MACE-MPA-0 (machine-learned potential) run on Hf2Ti2CN (P2), 2 + 2 superlattice finished: bulk modulus = 171 GPa